Crystal  Space group  System  Functional  Remark  E_surf [J/m^2]
Co3Cu  R-3m, rhombohedral  (11-20) facet, d_slab = 3.7 Å  r2SCAN+rVV10  doubtful: it includes the strain energy of another functional's geometry  2.68
Ti2Pd2GaBi  I-42d  (110) surface, 4.3 Å film  r2SCAN  -  1.31
InRhY  P-62m, hexagonal  (10-10) facet, d_slab = 19.2 Å  PBEsol  -  1.39
Co5Ta  Cmmm, orthorhombic  (1 0 0) facet, d_slab = 7.1 Å  r2SCAN+rVV10  -  2.98
GeNaP  P63mc, hexagonal  (10-10) facet, d_slab = 12.5 Å  r2SCAN  -  0.89
AuNi2Pt3  P4/mmm, tetragonal  (1 1 0) facet, d_slab = 3.9 Å  PBEsol+SOC  -  2.15
LaPdRuSi2  I-4m2, tetragonal  (1 0 0) facet, d_slab = 10.3 Å  r2SCAN  -  1.62
Ba2ScO4  I4/mmm  (100) surface, 10.3 Å film  MACE-MPA-0 (machine-learned potential)  -  0.64
CoAl  P3m1  (11-20) surface, 6.7 Å film  HSE06  doubtful: it includes the strain energy of another functional's geometry  1.57
SrMgAu2Ge2  P-3m1  (11-20) surface, 11.1 Å film  r2SCAN  -  0.88
FeGaPt3  C2/c, monoclinic  (0 0 1) facet, d_slab = 4.4 Å  PBEsol  -  1.66
AsCaPt  P-6m2, hexagonal  (11-20) facet, d_slab = 8.4 Å  LDA  doubtful: it includes the strain energy of another functional's geometry  1.23
ordered Hg0.8Zn0.2S  I-4m2, tetragonal  (1 0 0) facet, d_slab = 8.1 Å  SevenNet-0+D3(BJ) (machine-learned potential)  -  0.35
CrAlF6  R-3  (11-20) surface, 5.0 Å film  PBEsol  -  0.91
CoH6LaSr  F-43m, cubic  (1 1 0) facet, d_slab = 10.3 Å  r2SCAN  doubtful: it includes the strain energy of another functional's geometry  0.84
BiLa2Te  I41/amd, tetragonal  (0 0 1) facet, d_slab = 9.7 Å  WC  doubtful: it includes the strain energy of another functional's geometry  0.50